DFT results

amorphous InGaZnO$_4$, O atom (bonded to 2 In, 1 Ga and 1 Zn; 3.60 Å from the defect) at an O vacancy holding two H (charge +2; as one H on metal and a hydroxyl; the missing O was bonded to 2 In and 1 Ga; nearest metals Ga at 1.8 Å, In at 2.1 Å, In at 3.0 Å, Ga at 3.7 Å and Ga at 3.7 Å) by HSE06 on r²SCAN geometries (remark: such values missed their lab check; a learned potential made the glass) → NQCC C_Q for ¹⁷O 3.07 MHz